Relaxed structures from a DFT study of these cases:
- the reaction Sn(acnac)* + F* + Hacnac(g) → Sn(acnac)2* + HF(g) (acnac = 4-iminopent-2-en-2-olate) at a top Sn atom (originally bonded to 5 O and 1 F) on fluorinated rutile SnO2(110), with 9.3 F per nm²
- the reaction Sn(acnac)2* + 2 F* → Sn vacancy + SnF2(acnac)2(g) (acnac = 4-iminopent-2-en-2-olate) at a top Sn atom (originally bonded to 5 O and 1 F) on fluorinated rutile SnO2(110), with 9.3 F per nm²
- the reaction Sn* + 4 F* → Sn vacancy + SnF4(g) at a top Sn atom (originally bonded to 5 O and 1 F) on fluorinated rutile SnO2(110), with 9.3 F per nm²
- the reaction Sn* + 4 F* + 2 Hacnac(g) → Sn vacancy + SnF2(acnac)2(g) + 2 HF(g) (acnac = 4-iminopent-2-en-2-olate) at a top Sn atom (originally bonded to 5 O and 1 F) on fluorinated rutile SnO2(110), with 9.3 F per nm²
- a top Sn atom (originally bonded to 5 O and 1 F) carrying 1 acnac (the surface has 1 F fewer; acnac = 4-iminopent-2-en-2-olate) on fluorinated rutile SnO2(110), with 9.3 F per nm²
- a top Sn atom (originally bonded to 5 O and 1 F) carrying 2 acnac (the surface has 2 F fewer; acnac = 4-iminopent-2-en-2-olate) on fluorinated rutile SnO2(110), with 9.3 F per nm²

They can include metastable forms and reference structures, such as a clean host or a free molecule. Learned potentials proposed many of the starting structures, and made any amorphous part.

A slab (C10F22H16N2O86Sn48), relaxed in r2SCAN+rVV10 with the first 78 atoms held:
184
Lattice="11.7086 0 0 4.0184 10.9974 0 0 0 35" pbc="T T F"
F 2.622 1.834 6.001
F 5.241 3.667 6.001
F 7.865 5.499 6.001
F 10.487 7.33 6.001
F 13.108 9.16 6
F 4.019 10.996 6
F 7.162 0.92 6.77
F 9.783 2.751 6.77
F 12.404 4.586 6.769
F 3.317 6.419 6.77
F 5.939 8.251 6.77
F 8.559 10.085 6.769
Sn 11.705 0.003 7.896
Sn 2.618 1.837 7.897
Sn 5.239 3.67 7.898
Sn 7.86 5.502 7.898
Sn 10.481 7.336 7.897
Sn 13.102 9.168 7.897
O 9.626 0.187 8.003
O 4.697 1.655 8.011
O 12.247 2.02 8.004
O 7.318 3.487 8.01
O 3.159 3.853 8.006
O 9.939 5.321 8.011
O 5.781 5.686 8.006
O 12.56 7.154 8.012
O 8.402 7.519 8.005
O 3.473 8.987 8.01
O 11.023 9.352 8.005
O 6.094 10.82 8.011
Sn 5.851 0.004 8.1
Sn 8.472 1.837 8.101
Sn 11.093 3.67 8.098
Sn 13.714 5.503 8.1
Sn 4.627 7.336 8.1
Sn 7.248 9.169 8.099
O 7.161 0.921 9.353
O 9.782 2.755 9.352
O 12.402 4.587 9.352
O 3.316 6.42 9.352
O 5.937 8.254 9.352
O 8.558 10.087 9.352
O 11.704 0.006 9.982
O 2.617 1.838 9.983
O 5.239 3.671 9.983
O 7.86 5.503 9.983
O 10.481 7.336 9.983
O 13.102 9.17 9.983
Sn 1.308 0.92 11.277
Sn 3.929 2.753 11.277
Sn 6.55 4.586 11.278
Sn 9.171 6.419 11.278
Sn 11.792 8.252 11.277
Sn 14.413 10.085 11.277
O 9.217 0.772 11.363
Sn 7.162 0.921 11.416
O 5.106 1.071 11.364
O 11.839 2.604 11.364
Sn 9.783 2.753 11.415
O 7.727 2.903 11.363
O 2.751 4.437 11.364
Sn 12.404 4.586 11.414
O 10.348 4.736 11.364
O 5.373 6.27 11.362
Sn 3.317 6.42 11.415
O 12.969 6.569 11.362
O 7.994 8.103 11.363
Sn 5.938 8.252 11.415
O 3.882 8.402 11.363
O 10.614 9.936 11.362
Sn 8.559 10.085 11.415
O 6.503 10.235 11.362
O 11.706 0.004 12.594
O 2.618 1.837 12.595
O 5.239 3.671 12.595
O 7.86 5.504 12.595
O 10.482 7.336 12.595
O 13.102 9.169 12.594
O 7.171 0.924 13.406
O 9.774 2.712 13.469
O 12.414 4.552 13.462
O 3.338 6.388 13.458
O 5.95 8.249 13.459
O 8.581 10.097 13.474
Sn 2.617 1.832 14.62
Sn 5.252 3.661 14.624
O 9.924 5.339 14.631
Sn 7.883 5.512 14.631
Sn 10.495 7.322 14.627
Sn 13.09 9.158 14.649
Sn 4.022 10.976 14.629
O 9.669 0.126 14.728
O 4.657 1.7 14.673
O 12.267 1.969 14.737
O 7.302 3.55 14.702
O 3.183 3.813 14.732
O 12.556 7.163 14.658
O 8.433 7.496 14.693
O 3.444 8.995 14.693
O 11.047 9.298 14.682
O 6.081 10.848 14.666
Sn 5.899 0.036 14.785
Sn 8.436 1.799 14.804
Sn 11.071 3.647 14.763
Sn 13.71 5.486 14.779
O 5.823 5.657 14.755
Sn 4.635 7.334 14.769
Sn 7.273 9.182 14.773
O 7.133 0.952 16.025
O 9.731 2.776 16.087
O 12.373 4.551 16.087
O 3.328 6.403 16.069
O 5.937 8.297 16.07
O 8.56 10.173 16.104
O 2.649 1.757 16.703
O 5.252 3.663 16.697
O 7.989 5.524 16.72
O 10.526 7.249 16.656
O 13.083 9.057 16.733
O 4.086 10.909 16.694
Sn 6.586 4.67 17.828
Sn 1.292 0.89 17.95
Sn 3.923 2.729 17.908
Sn 14.395 10.054 17.924
O 5.418 6.269 18.01
O 8.033 8.145 18.018
Sn 11.811 8.1 18
F 10.632 9.833 17.976
O 9.33 0.675 18.115
O 11.814 2.506 18.146
Sn 9.691 2.608 18.133
O 2.773 4.349 18.05
Sn 3.344 6.378 18.139
Sn 9.257 6.472 18.077
O 13.012 6.48 18.075
Sn 5.97 8.284 18.144
O 3.874 8.41 18.102
Sn 8.6 10.166 18.14
Sn 12.366 4.521 18.165
O 10.267 4.621 18.227
O 6.536 10.302 18.176
O 7.602 3.005 18.37
O 5.147 1.212 18.457
F 2.547 1.871 19.289
F 5.218 3.789 19.253
F 7.788 5.616 19.303
O 10.543 7.343 19.309
F 13.122 9.082 19.299
F 4.095 10.919 19.315
Sn 6.624 2.008 19.904
F 12.486 4.46 20.092
F 3.434 6.301 20.058
F 5.994 8.194 20.068
F 8.845 9.966 20.054
O 9.253 2.318 20.223
H 10.454 10.519 20.504
N 7.221 0.176 20.586
H 11.89 2.23 20.695
C 9.899 1.62 21.118
O 4.937 1.823 21.124
H 8.015 3.971 21.071
N 7.114 3.543 21.246
C 12.226 10.761 21.352
H 11.273 8.83 21.47
C 11.223 2.137 21.553
H 2.294 3.031 21.578
H 6.358 6.399 21.56
C 9.391 0.462 21.67
C 4.368 2.733 21.845
H 11.112 3.156 21.933
C 6.263 4.316 21.915
H 12.983 8.849 21.951
C 12.048 9.408 21.975
H 2.731 1.391 22.097
C 2.952 2.448 22.231
C 4.961 3.924 22.232
H 11.682 1.502 22.306
C 6.719 5.683 22.309
H 7.806 5.755 22.341
H 14.046 10.964 22.391
H 4.349 4.629 22.776
H 11.76 9.542 23.021
H 2.756 2.76 23.257
H 6.301 5.973 23.271

A slab (C10F22H16N2O86Sn48), relaxed in r2SCAN+rVV10 with the first 78 atoms held:
184
Lattice="11.7086 0 0 4.0184 10.9974 0 0 0 35" pbc="T T F"
F 2.622 1.834 6.001
F 5.241 3.667 6.001
F 7.865 5.499 6.001
F 10.487 7.33 6.001
F 13.108 9.16 6
F 4.019 10.996 6
F 7.162 0.92 6.77
F 9.783 2.751 6.77
F 12.404 4.586 6.769
F 3.317 6.419 6.77
F 5.939 8.251 6.77
F 8.559 10.085 6.769
Sn 11.705 0.003 7.896
Sn 2.618 1.837 7.897
Sn 5.239 3.67 7.898
Sn 7.86 5.502 7.898
Sn 10.481 7.336 7.897
Sn 13.102 9.168 7.897
O 9.626 0.187 8.003
O 4.697 1.655 8.011
O 12.247 2.02 8.004
O 7.318 3.487 8.01
O 3.159 3.853 8.006
O 9.939 5.321 8.011
O 5.781 5.686 8.006
O 12.56 7.154 8.012
O 8.402 7.519 8.005
O 3.473 8.987 8.01
O 11.023 9.352 8.005
O 6.094 10.82 8.011
Sn 5.851 0.004 8.1
Sn 8.472 1.837 8.101
Sn 11.093 3.67 8.098
Sn 13.714 5.503 8.1
Sn 4.627 7.336 8.1
Sn 7.248 9.169 8.099
O 7.161 0.921 9.353
O 9.782 2.755 9.352
O 12.402 4.587 9.352
O 3.316 6.42 9.352
O 5.937 8.254 9.352
O 8.558 10.087 9.352
O 11.704 0.006 9.982
O 2.617 1.838 9.983
O 5.239 3.671 9.983
O 7.86 5.503 9.983
O 10.481 7.336 9.983
O 13.102 9.17 9.983
Sn 1.308 0.92 11.277
Sn 3.929 2.753 11.277
Sn 6.55 4.586 11.278
Sn 9.171 6.419 11.278
Sn 11.792 8.252 11.277
Sn 14.413 10.085 11.277
O 9.217 0.772 11.363
Sn 7.162 0.921 11.416
O 5.106 1.071 11.364
O 11.839 2.604 11.364
Sn 9.783 2.753 11.415
O 7.727 2.903 11.363
O 2.751 4.437 11.364
Sn 12.404 4.586 11.414
O 10.348 4.736 11.364
O 5.373 6.27 11.362
Sn 3.317 6.42 11.415
O 12.969 6.569 11.362
O 7.994 8.103 11.363
Sn 5.938 8.252 11.415
O 3.882 8.402 11.363
O 10.614 9.936 11.362
Sn 8.559 10.085 11.415
O 6.503 10.235 11.362
O 11.706 0.004 12.594
O 2.618 1.837 12.595
O 5.239 3.671 12.595
O 7.86 5.504 12.595
O 10.482 7.336 12.595
O 13.102 9.169 12.594
O 7.142 0.941 13.405
O 9.761 2.734 13.463
O 12.402 4.586 13.459
O 3.315 6.427 13.457
O 5.928 8.28 13.457
O 8.563 10.12 13.47
Sn 11.697 0.004 14.621
Sn 2.607 1.848 14.634
Sn 5.247 3.674 14.64
Sn 7.865 5.527 14.649
Sn 10.483 7.334 14.62
Sn 13.079 9.177 14.638
O 11.042 9.307 14.649
O 9.656 0.14 14.688
O 4.648 1.706 14.718
O 12.258 1.985 14.677
O 7.302 3.558 14.716
Sn 11.074 3.659 14.747
O 3.178 3.829 14.694
O 9.916 5.345 14.674
O 5.809 5.669 14.702
O 12.551 7.182 14.704
O 8.424 7.503 14.658
O 6.059 10.86 14.723
Sn 5.888 0.04 14.803
Sn 8.419 1.813 14.78
Sn 13.712 5.5 14.779
Sn 4.632 7.343 14.768
O 3.436 9.018 14.756
Sn 7.266 9.19 14.767
O 7.181 0.909 16.026
O 9.787 2.699 16.068
O 12.382 4.547 16.081
O 3.34 6.396 16.067
O 5.945 8.28 16.066
O 8.577 10.111 16.09
O 10.48 7.335 16.647
O 11.642 0.072 16.711
O 2.541 1.875 16.711
O 5.239 3.706 16.704
O 7.924 5.595 16.736
O 13.028 9.172 16.744
Sn 3.942 2.736 17.929
Sn 6.607 4.601 17.923
Sn 14.434 10.028 17.894
Sn 1.267 0.949 17.979
O 13.023 6.529 18.03
Sn 11.788 8.12 17.982
O 3.874 8.399 18.038
Sn 9.667 2.782 18.084
O 2.77 4.366 18.074
O 5.436 6.256 18.061
Sn 3.369 6.358 18.137
Sn 9.214 6.521 18.054
O 8.012 8.193 18.076
Sn 5.96 8.272 18.141
F 10.644 9.879 18.119
Sn 8.532 10.209 18.141
O 6.449 10.307 18.107
O 11.735 2.546 18.202
Sn 12.391 4.556 18.157
O 10.312 4.735 18.171
O 4.941 1.126 18.338
O 7.74 3.048 18.266
O 9.316 0.692 18.495
F 2.469 1.914 19.332
F 5.202 3.789 19.266
F 7.829 5.651 19.343
O 10.533 7.357 19.295
F 13.176 9.125 19.285
F 4.065 10.883 19.297
F 12.464 4.559 20.084
F 3.358 6.416 20.062
F 5.901 8.307 20.069
F 8.781 10.062 20.092
Sn 8.368 0.597 20.27
H 5.75 1.216 20.349
O 9.319 2.5 20.415
N 6.621 1.627 20.689
H 10.199 5.026 20.729
H 10.383 9.832 20.784
N 11.362 9.955 21.07
C 8.92 3.428 21.28
C 6.537 2.69 21.449
O 9.912 0.102 21.476
H 4.395 2.505 21.535
H 4.434 9.411 21.496
C 9.935 4.449 21.62
H 11.361 6.955 21.695
C 7.66 3.468 21.824
H 5.011 4.156 21.755
C 11.876 8.995 21.814
H 10.864 3.968 21.931
H 9.963 8.013 21.899
C 5.197 3.102 21.966
C 14.167 9.931 22.027
C 10.995 7.852 22.201
C 13.216 8.961 22.244
H 9.57 5.126 22.389
C 3.883 9.718 22.395
H 7.466 4.273 22.519
H 13.54 8.059 22.743
H 4.327 10.647 22.75
H 5.19 2.971 23.052
H 3.992 8.929 23.135
H 11.06 7.685 23.279

A slab (C10F22H16N2O86Sn48), relaxed in r2SCAN+rVV10 with the first 78 atoms held:
184
Lattice="11.7086 0 0 4.0184 10.9974 0 0 0 35" pbc="T T F"
F 2.622 1.834 6.001
F 5.241 3.667 6.001
F 7.865 5.499 6.001
F 10.487 7.33 6.001
F 13.108 9.16 6
F 4.019 10.996 6
F 7.162 0.92 6.77
F 9.783 2.751 6.77
F 12.404 4.586 6.769
F 3.317 6.419 6.77
F 5.939 8.251 6.77
F 8.559 10.085 6.769
Sn 11.705 0.003 7.896
Sn 2.618 1.837 7.897
Sn 5.239 3.67 7.898
Sn 7.86 5.502 7.898
Sn 10.481 7.336 7.897
Sn 13.102 9.168 7.897
O 9.626 0.187 8.003
O 4.697 1.655 8.011
O 12.247 2.02 8.004
O 7.318 3.487 8.01
O 3.159 3.853 8.006
O 9.939 5.321 8.011
O 5.781 5.686 8.006
O 12.56 7.154 8.012
O 8.402 7.519 8.005
O 3.473 8.987 8.01
O 11.023 9.352 8.005
O 6.094 10.82 8.011
Sn 5.851 0.004 8.1
Sn 8.472 1.837 8.101
Sn 11.093 3.67 8.098
Sn 13.714 5.503 8.1
Sn 4.627 7.336 8.1
Sn 7.248 9.169 8.099
O 7.161 0.921 9.353
O 9.782 2.755 9.352
O 12.402 4.587 9.352
O 3.316 6.42 9.352
O 5.937 8.254 9.352
O 8.558 10.087 9.352
O 11.704 0.006 9.982
O 2.617 1.838 9.983
O 5.239 3.671 9.983
O 7.86 5.503 9.983
O 10.481 7.336 9.983
O 13.102 9.17 9.983
Sn 1.308 0.92 11.277
Sn 3.929 2.753 11.277
Sn 6.55 4.586 11.278
Sn 9.171 6.419 11.278
Sn 11.792 8.252 11.277
Sn 14.413 10.085 11.277
O 9.217 0.772 11.363
Sn 7.162 0.921 11.416
O 5.106 1.071 11.364
O 11.839 2.604 11.364
Sn 9.783 2.753 11.415
O 7.727 2.903 11.363
O 2.751 4.437 11.364
Sn 12.404 4.586 11.414
O 10.348 4.736 11.364
O 5.373 6.27 11.362
Sn 3.317 6.42 11.415
O 12.969 6.569 11.362
O 7.994 8.103 11.363
Sn 5.938 8.252 11.415
O 3.882 8.402 11.363
O 10.614 9.936 11.362
Sn 8.559 10.085 11.415
O 6.503 10.235 11.362
O 11.706 0.004 12.594
O 2.618 1.837 12.595
O 5.239 3.671 12.595
O 7.86 5.504 12.595
O 10.482 7.336 12.595
O 13.102 9.169 12.594
O 7.142 0.941 13.405
O 9.761 2.735 13.463
O 12.402 4.586 13.459
O 3.315 6.427 13.458
O 5.928 8.28 13.458
O 8.563 10.121 13.471
Sn 11.697 0.004 14.62
Sn 2.607 1.848 14.633
Sn 5.246 3.674 14.64
Sn 7.865 5.528 14.649
Sn 10.482 7.335 14.619
Sn 13.078 9.177 14.636
O 11.042 9.307 14.649
O 9.656 0.14 14.688
O 4.648 1.706 14.718
O 12.258 1.985 14.677
O 7.302 3.559 14.717
Sn 11.074 3.659 14.747
O 3.178 3.829 14.696
O 9.916 5.345 14.674
O 5.81 5.669 14.703
O 12.551 7.182 14.705
O 8.424 7.504 14.658
O 6.059 10.86 14.723
Sn 5.888 0.04 14.803
Sn 8.419 1.813 14.78
Sn 13.711 5.5 14.779
Sn 4.632 7.343 14.768
O 3.436 9.018 14.756
Sn 7.266 9.19 14.767
O 7.18 0.909 16.026
O 9.787 2.699 16.068
O 12.382 4.548 16.082
O 3.34 6.396 16.068
O 5.945 8.28 16.067
O 8.577 10.11 16.091
O 10.48 7.336 16.646
O 11.643 0.072 16.71
O 2.54 1.876 16.711
O 5.239 3.707 16.703
O 7.924 5.596 16.735
O 13.028 9.172 16.745
Sn 3.942 2.736 17.928
Sn 6.607 4.602 17.922
Sn 14.434 10.028 17.893
Sn 1.267 0.949 17.979
O 13.023 6.53 18.031
Sn 11.788 8.121 17.981
O 3.875 8.399 18.039
Sn 9.667 2.782 18.084
O 2.769 4.366 18.076
O 5.436 6.257 18.062
Sn 3.369 6.358 18.138
Sn 9.214 6.522 18.054
O 8.013 8.193 18.079
Sn 5.96 8.272 18.141
F 10.647 9.88 18.122
Sn 8.533 10.21 18.141
O 6.449 10.308 18.108
O 11.734 2.546 18.203
Sn 12.391 4.556 18.157
O 10.311 4.735 18.171
O 4.941 1.126 18.335
O 7.74 3.048 18.264
O 9.316 0.691 18.494
F 2.469 1.914 19.332
F 5.202 3.789 19.266
F 7.829 5.651 19.342
O 10.533 7.358 19.294
F 13.178 9.126 19.285
F 4.065 10.883 19.296
F 12.462 4.561 20.085
F 3.359 6.414 20.063
F 5.9 8.308 20.07
F 8.785 10.066 20.093
Sn 8.366 0.594 20.266
H 5.748 1.204 20.353
O 9.314 2.5 20.411
N 6.618 1.619 20.69
H 10.183 5.031 20.719
H 10.391 9.818 20.786
N 11.369 9.948 21.072
C 8.914 3.428 21.275
C 6.532 2.684 21.446
O 9.91 0.112 21.477
H 4.391 2.491 21.538
H 4.445 9.425 21.504
C 9.926 4.453 21.611
H 5.001 4.146 21.744
H 11.387 6.949 21.675
C 7.654 3.466 21.82
C 11.891 8.989 21.813
H 10.858 3.976 21.919
H 9.984 7.995 21.907
C 5.191 3.094 21.964
C 14.175 9.943 22.027
C 11.021 7.837 22.197
C 13.231 8.966 22.243
H 9.561 5.129 22.381
C 3.892 9.742 22.398
H 7.458 4.273 22.512
H 13.563 8.065 22.74
H 4.331 10.679 22.74
H 5.187 2.972 23.05
H 4.006 8.963 23.149
H 11.099 7.657 23.271

A slab (C10F22H16N2O86Sn48), relaxed in r2SCAN+rVV10 with the first 78 atoms held:
184
Lattice="11.7086 0 0 4.0184 10.9974 0 0 0 35" pbc="T T F"
F 2.622 1.834 6.001
F 5.241 3.667 6.001
F 7.865 5.499 6.001
F 10.487 7.33 6.001
F 13.108 9.16 6
F 4.019 10.996 6
F 7.162 0.92 6.77
F 9.783 2.751 6.77
F 12.404 4.586 6.769
F 3.317 6.419 6.77
F 5.939 8.251 6.77
F 8.559 10.085 6.769
Sn 11.705 0.003 7.896
Sn 2.618 1.837 7.897
Sn 5.239 3.67 7.898
Sn 7.86 5.502 7.898
Sn 10.481 7.336 7.897
Sn 13.102 9.168 7.897
O 9.626 0.187 8.003
O 4.697 1.655 8.011
O 12.247 2.02 8.004
O 7.318 3.487 8.01
O 3.159 3.853 8.006
O 9.939 5.321 8.011
O 5.781 5.686 8.006
O 12.56 7.154 8.012
O 8.402 7.519 8.005
O 3.473 8.987 8.01
O 11.023 9.352 8.005
O 6.094 10.82 8.011
Sn 5.851 0.004 8.1
Sn 8.472 1.837 8.101
Sn 11.093 3.67 8.098
Sn 13.714 5.503 8.1
Sn 4.627 7.336 8.1
Sn 7.248 9.169 8.099
O 7.161 0.921 9.353
O 9.782 2.755 9.352
O 12.402 4.587 9.352
O 3.316 6.42 9.352
O 5.937 8.254 9.352
O 8.558 10.087 9.352
O 11.704 0.006 9.982
O 2.617 1.838 9.983
O 5.239 3.671 9.983
O 7.86 5.503 9.983
O 10.481 7.336 9.983
O 13.102 9.17 9.983
Sn 1.308 0.92 11.277
Sn 3.929 2.753 11.277
Sn 6.55 4.586 11.278
Sn 9.171 6.419 11.278
Sn 11.792 8.252 11.277
Sn 14.413 10.085 11.277
O 9.217 0.772 11.363
Sn 7.162 0.921 11.416
O 5.106 1.071 11.364
O 11.839 2.604 11.364
Sn 9.783 2.753 11.415
O 7.727 2.903 11.363
O 2.751 4.437 11.364
Sn 12.404 4.586 11.414
O 10.348 4.736 11.364
O 5.373 6.27 11.362
Sn 3.317 6.42 11.415
O 12.969 6.569 11.362
O 7.994 8.103 11.363
Sn 5.938 8.252 11.415
O 3.882 8.402 11.363
O 10.614 9.936 11.362
Sn 8.559 10.085 11.415
O 6.503 10.235 11.362
O 11.706 0.004 12.594
O 2.618 1.837 12.595
O 5.239 3.671 12.595
O 7.86 5.504 12.595
O 10.482 7.336 12.595
O 13.102 9.169 12.594
O 7.141 0.942 13.405
O 9.76 2.735 13.463
O 12.401 4.587 13.46
O 3.314 6.428 13.458
O 5.927 8.281 13.457
O 8.563 10.121 13.469
Sn 11.697 0.004 14.621
Sn 2.606 1.848 14.634
Sn 5.246 3.674 14.64
Sn 7.865 5.528 14.649
Sn 10.482 7.335 14.619
Sn 13.078 9.177 14.637
O 11.042 9.308 14.648
O 9.657 0.14 14.686
O 4.647 1.706 14.72
O 12.257 1.985 14.674
O 7.301 3.559 14.718
Sn 11.074 3.659 14.748
O 3.177 3.83 14.693
O 9.915 5.344 14.676
O 5.809 5.669 14.7
O 12.55 7.182 14.706
O 8.424 7.503 14.656
O 6.059 10.86 14.725
Sn 5.888 0.04 14.804
Sn 8.419 1.813 14.779
Sn 13.711 5.5 14.78
Sn 4.632 7.343 14.768
O 3.436 9.018 14.757
Sn 7.266 9.19 14.766
O 7.183 0.907 16.026
O 9.787 2.697 16.07
O 12.382 4.546 16.083
O 3.34 6.395 16.068
O 5.947 8.278 16.066
O 8.579 10.106 16.089
O 10.478 7.337 16.645
O 11.642 0.075 16.71
O 2.534 1.882 16.711
O 5.236 3.714 16.704
O 7.92 5.599 16.736
O 13.028 9.173 16.743
Sn 3.941 2.738 17.928
Sn 6.605 4.603 17.925
Sn 14.434 10.029 17.892
Sn 1.267 0.95 17.98
O 13.021 6.529 18.027
Sn 11.788 8.121 17.979
O 3.876 8.4 18.034
Sn 9.663 2.779 18.086
O 2.767 4.367 18.084
O 5.434 6.259 18.067
Sn 3.368 6.36 18.138
Sn 9.213 6.522 18.053
O 8.014 8.196 18.084
Sn 5.96 8.274 18.141
F 10.649 9.88 18.121
Sn 8.535 10.212 18.139
O 6.45 10.309 18.105
O 11.732 2.546 18.21
Sn 12.388 4.557 18.16
O 10.308 4.734 18.168
O 4.943 1.127 18.312
O 7.737 3.05 18.267
O 9.316 0.689 18.502
F 2.472 1.911 19.334
F 5.202 3.788 19.269
F 7.827 5.654 19.343
O 10.533 7.357 19.293
F 13.183 9.121 19.281
F 4.067 10.881 19.296
F 12.446 4.57 20.088
F 3.348 6.429 20.063
F 5.899 8.317 20.069
F 8.8 10.087 20.093
Sn 8.374 0.58 20.28
H 5.747 1.119 20.405
O 9.296 2.497 20.423
N 6.61 1.575 20.702
H 10.184 5.006 20.7
H 10.422 9.777 20.803
N 11.397 9.918 21.087
C 8.872 3.436 21.264
C 6.501 2.653 21.436
O 9.927 0.11 21.483
H 4.363 2.435 21.499
H 4.482 9.439 21.5
C 9.871 4.474 21.602
H 11.47 6.908 21.657
C 7.603 3.472 21.788
H 4.952 4.087 21.783
C 11.937 8.957 21.814
H 10.049 7.929 21.899
C 5.152 3.03 21.957
H 10.78 4.005 21.986
C 14.209 9.941 22.026
C 11.089 7.786 22.187
C 13.279 8.949 22.238
H 9.471 5.188 22.318
C 3.929 9.756 22.393
H 7.386 4.293 22.456
H 13.626 8.048 22.724
H 4.359 10.699 22.729
H 5.138 2.857 23.037
H 4.052 8.983 23.149
H 11.17 7.597 23.259

A slab (C10F22H16N2O86Sn48), relaxed in r2SCAN+rVV10 with the first 78 atoms held:
184
Lattice="11.7086 0 0 4.0184 10.9974 0 0 0 35" pbc="T T F"
F 2.622 1.834 6.001
F 5.241 3.667 6.001
F 7.865 5.499 6.001
F 10.487 7.33 6.001
F 13.108 9.16 6
F 4.019 10.996 6
F 7.162 0.92 6.77
F 9.783 2.751 6.77
F 12.404 4.586 6.769
F 3.317 6.419 6.77
F 5.939 8.251 6.77
F 8.559 10.085 6.769
Sn 11.705 0.003 7.896
Sn 2.618 1.837 7.897
Sn 5.239 3.67 7.898
Sn 7.86 5.502 7.898
Sn 10.481 7.336 7.897
Sn 13.102 9.168 7.897
O 9.626 0.187 8.003
O 4.697 1.655 8.011
O 12.247 2.02 8.004
O 7.318 3.487 8.01
O 3.159 3.853 8.006
O 9.939 5.321 8.011
O 5.781 5.686 8.006
O 12.56 7.154 8.012
O 8.402 7.519 8.005
O 3.473 8.987 8.01
O 11.023 9.352 8.005
O 6.094 10.82 8.011
Sn 5.851 0.004 8.1
Sn 8.472 1.837 8.101
Sn 11.093 3.67 8.098
Sn 13.714 5.503 8.1
Sn 4.627 7.336 8.1
Sn 7.248 9.169 8.099
O 7.161 0.921 9.353
O 9.782 2.755 9.352
O 12.402 4.587 9.352
O 3.316 6.42 9.352
O 5.937 8.254 9.352
O 8.558 10.087 9.352
O 11.704 0.006 9.982
O 2.617 1.838 9.983
O 5.239 3.671 9.983
O 7.86 5.503 9.983
O 10.481 7.336 9.983
O 13.102 9.17 9.983
Sn 1.308 0.92 11.277
Sn 3.929 2.753 11.277
Sn 6.55 4.586 11.278
Sn 9.171 6.419 11.278
Sn 11.792 8.252 11.277
Sn 14.413 10.085 11.277
O 9.217 0.772 11.363
Sn 7.162 0.921 11.416
O 5.106 1.071 11.364
O 11.839 2.604 11.364
Sn 9.783 2.753 11.415
O 7.727 2.903 11.363
O 2.751 4.437 11.364
Sn 12.404 4.586 11.414
O 10.348 4.736 11.364
O 5.373 6.27 11.362
Sn 3.317 6.42 11.415
O 12.969 6.569 11.362
O 7.994 8.103 11.363
Sn 5.938 8.252 11.415
O 3.882 8.402 11.363
O 10.614 9.936 11.362
Sn 8.559 10.085 11.415
O 6.503 10.235 11.362
O 11.706 0.004 12.594
O 2.618 1.837 12.595
O 5.239 3.671 12.595
O 7.86 5.504 12.595
O 10.482 7.336 12.595
O 13.102 9.169 12.594
O 7.171 0.926 13.405
O 9.774 2.712 13.47
O 12.413 4.554 13.463
O 3.335 6.391 13.459
O 5.946 8.251 13.458
O 8.58 10.099 13.47
Sn 2.616 1.834 14.622
Sn 5.253 3.664 14.624
O 9.924 5.339 14.633
Sn 7.883 5.512 14.634
Sn 10.493 7.322 14.628
Sn 13.089 9.159 14.648
Sn 4.021 10.977 14.628
O 9.669 0.127 14.726
O 4.657 1.702 14.679
O 12.266 1.97 14.735
O 7.302 3.549 14.701
O 3.183 3.815 14.729
O 12.554 7.164 14.663
O 8.431 7.496 14.69
O 3.443 8.996 14.697
O 11.045 9.298 14.679
O 6.081 10.85 14.668
Sn 5.899 0.037 14.779
Sn 8.436 1.8 14.806
Sn 11.07 3.648 14.764
Sn 13.71 5.487 14.78
O 5.823 5.66 14.75
Sn 4.634 7.334 14.77
Sn 7.271 9.181 14.765
O 7.135 0.946 16.023
O 9.73 2.779 16.091
O 12.375 4.548 16.09
O 3.328 6.402 16.07
O 5.94 8.296 16.069
O 8.561 10.164 16.088
O 2.64 1.772 16.707
O 5.255 3.676 16.697
O 7.987 5.524 16.724
O 10.519 7.25 16.659
O 13.076 9.065 16.733
O 4.083 10.917 16.694
Sn 6.583 4.676 17.843
Sn 1.288 0.899 17.95
Sn 3.938 2.729 17.907
Sn 14.394 10.059 17.922
O 5.416 6.279 18.015
Sn 11.811 8.098 17.996
O 8.034 8.156 18.033
F 10.621 9.829 17.995
O 9.333 0.683 18.111
Sn 9.684 2.618 18.138
O 2.781 4.348 18.057
Sn 3.345 6.38 18.14
Sn 9.253 6.472 18.088
O 13.013 6.479 18.069
Sn 5.966 8.291 18.143
O 3.871 8.415 18.095
Sn 8.593 10.175 18.118
O 11.809 2.51 18.165
Sn 12.371 4.521 18.168
O 10.27 4.622 18.235
O 6.53 10.309 18.164
O 5.142 1.195 18.42
O 7.594 2.997 18.362
F 2.557 1.86 19.303
F 5.236 3.788 19.254
F 7.781 5.624 19.295
O 10.544 7.351 19.312
F 13.128 9.076 19.294
F 4.094 10.926 19.317
Sn 6.713 1.987 19.92
F 12.507 4.472 20.094
F 3.427 6.318 20.06
F 5.987 8.227 20.068
F 8.788 10.049 20.063
O 9.145 2.272 20.225
H 10.545 10.444 20.441
N 7.293 0.114 20.551
H 11.794 2.326 20.718
H 4.446 0.905 20.937
C 9.827 1.646 21.149
N 4.988 1.741 21.138
O 7.101 3.541 21.216
H 6.481 6.329 21.42
C 12.266 10.72 21.367
H 11.346 8.772 21.477
C 11.112 2.259 21.567
C 9.386 0.472 21.722
H 2.303 3.05 21.711
C 4.374 2.656 21.863
H 10.94 3.293 21.877
C 6.244 4.274 21.872
H 13.052 8.823 21.964
C 12.106 9.364 21.987
H 2.671 1.365 22.129
C 4.966 3.88 22.214
C 6.736 5.634 22.229
C 2.965 2.402 22.296
H 7.82 5.632 22.333
H 11.585 1.696 22.368
H 10.027 0.026 22.468
H 4.354 4.593 22.747
H 11.814 9.49 23.033
H 6.262 6.001 23.138
H 2.834 2.659 23.348
